According to DFT (r2SCAN), Al3CrO6 [#146] has a maximum spin magnetic moment on a single atom of 2.880 μ_B.
At the DFT (r2SCAN) level, BaSrRuSnO6 [I-4] shows a maximum spin magnetic moment on a single atom of 1.489 μ_B.
According to HSEsol, SnVSe4 [#10] has a maximum spin magnetic moment on a single atom of 1.583 μ_B.
At the PBE+U level, NiNa2O2 [#164] shows a maximum spin magnetic moment on a single atom of 1.625 μ_B.
At the PBE+U level, Cs4MnCo3F12 [C2/m] shows a maximum spin magnetic moment on a single atom of 4.670 μ_B.
According to DFT-PBEsol, YCeAg2Se4 [#12] has a maximum spin magnetic moment on a single atom of 0.933 μ_B.
According to PBE+U, Al9Ir3Eu2 [#63] has a maximum spin magnetic moment on a single atom of 6.690 μ_B.
According to DFT (LDA), Re3NbS6Se2 [#156] (remark: doubtful) has a maximum spin magnetic moment on a single atom of 0.000 μ_B.
According to PBE+U, Cu2FeOF5 [P31] has a maximum spin magnetic moment on a single atom of 4.300 μ_B.
At the DFT (LDA) level, CdCl2-type cobalt chloride shows a maximum spin magnetic moment on a single atom of 2.378 μ_B, a Hill shear modulus of 11.66 GPa, an aggregate Young's modulus Y (VRH) of 31.70 GPa, a second-order elastic constant C11 of 74.89 GPa, a second-order elastic constant C12 of 51.12 GPa and a second-order elastic constant C13 of 18.91 GPa. Experimentally, it has an ordered moment of 3.1 μB (rhombohedral, for Co, neutron diffraction).
According to PBE+U, Mn3AgRb2F12 [#166] has a maximum spin magnetic moment on a single atom of 3.860 μ_B.
At the PBE+U level, Nb2Mn2Cd2O9 [#165] shows a maximum spin magnetic moment on a single atom of 4.610 μ_B.
According to DFT-PBE, Ti2MnMgO6 [#146] has a maximum spin magnetic moment on a single atom of 4.320 μ_B.
According to PBE+U, VO [I4/mmm] (at 4 GPa) has a maximum spin magnetic moment on a single atom of 2.500 μ_B.
At the DFT-PBEsol level, a 2D form of CoCdBr4 shows a maximum spin magnetic moment on a single atom of 2.401 μ_B.
According to PBE+U, VEu2GdC7 [#63] has a maximum spin magnetic moment on a single atom of 6.890 μ_B.